{"compound": "cubic Sm3Ru4Ge13", "space_group": "Pm-3n", "method": "r2SCAN meta-GGA", "remark": "4f moments left out", "magnetization M [μ_B/atom]": 0.00}
{"compound": "trigonal TlTiTe2 (0001)", "space_group": "P-3m1", "method": "r2SCAN meta-GGA", "surface energy σ [J/m²]": 0.19}
{"compound": "rhombohedral MgCdTe2", "space_group": "R3m", "method": "HSE06+D3", "magnetization M [μ_B/atom]": 0.00}
{"compound": "cubic Li2AuAl (110)", "space_group": "F-43m", "method": "r2SCAN meta-GGA", "work function Φ [eV]": 3.88}
{"compound": "cubic V4Mn3Al", "space_group": "Im-3m", "method": "r2SCAN meta-GGA", "ΔHf [eV atom⁻¹]": -0.17}
{"compound": "PtGe2Te2I4", "space_group": "P-3m1", "system": "(0001) surface", "method": "r²SCAN+rVV10", "IP [eV]": 4.72}
{"compound": "ReRuOs2", "space_group": "Cmcm", "method": "r2SCAN meta-GGA", "cell volume per atom [Å³/atom]": 14.0}
{"compound": "rhombohedral Ta3C2Sb2", "space_group": "R-3m", "method": "r2SCAN meta-GGA", "ΔHf [eV atom⁻¹]": -0.41}
{"compound": "tetragonal Zr4NbGe3 (001)", "space_group": "I4/mcm", "method": "r2SCAN meta-GGA", "surface energy σ [J/m²]": 1.83}
{"compound": "cubic RaCaTi2O6", "space_group": "Pm-3m", "method": "r²SCAN+rVV10", "ΔHf [eV atom⁻¹]": -3.39}
{"compound": "tetragonal Sc4SbO4(AsO4)3", "space_group": "P-4m2", "method": "r2SCAN meta-GGA", "B0 [GPa]": 160}
{"compound": "tetragonal Sr4HfTi3O12", "space_group": "I41/a", "method": "HSE06 hybrid DFT", "magnetization M [μ_B/atom]": 0.00}
{"compound": "tetragonal Nb2S", "space_group": "P4/nmm", "method": "DFT (PBEsol)", "cell volume per atom [Å³/atom]": 16.5}
{"compound": "orthorhombic Sr4SiTeSe", "space_group": "Pnma", "method": "HSE06 hybrid DFT", "calculated Eg (direct) [eV]": 0.90}
{"compound": "tetragonal BaWS4", "space_group": "I41/acd", "method": "r²SCAN+rVV10", "modulus of rigidity [GPa]": 6, "Young's modulus E [GPa]": 17}
{"compound": "La3AlC", "space_group": "Pm-3m", "method": "r²SCAN+rVV10", "B0 [GPa]": 59}
{"compound": "tetragonal TcGe2", "space_group": "I4/mmm", "method": "r2SCAN meta-GGA", "magnetization M [μ_B/atom]": 0.00}
{"compound": "tetragonal AcRhSi3 (100)", "space_group": "I4mm", "method": "DFT (PBEsol)", "work function Φ [eV]": 3.78}
{"compound": "tetragonal Al4BiSb3", "space_group": "I-42m", "method": "HSE06 hybrid DFT", "calculated Eg (direct) [eV]": 1.62, "calculated band gap in the presence of spin-orbit coupling [eV]": 1.21}
{"compound": "orthorhombic In3Al7Sb10 (101)", "space_group": "C222", "method": "r²SCAN+rVV10", "surface energy σ [J/m²]": 0.70}
{"compound": "monoclinic PbY5Al12N18", "space_group": "Pm", "system": "spin polarization neglected", "method": "r²SCANh", "crystal density [g/cc]": 4.57}
{"compound": "orthorhombic MgTi4N5", "space_group": "Immm", "method": "r2SCAN meta-GGA", "ΔHf [eV atom⁻¹]": -1.80}
{"compound": "AlSiCN", "space_group": "Pca21", "method": "r2SCAN meta-GGA", "cell volume per atom [Å³/atom]": 10.4}
{"compound": "CdSn4Te5", "space_group": "I4/m", "method": "r²SCAN+rVV10", "cell volume per atom [Å³/atom]": 30.8}